Computed values

[DFT-PBEsol] Sn2BiSbSe2S3 (Cm, #8): mean atomic volume = 26.2 Å^3/atom
[DFT-PBEsol] BaCdO2 (P4/mmm, #123): lowest zone-center optical phonon frequency (negative if imaginary) = -189.4 cm⁻¹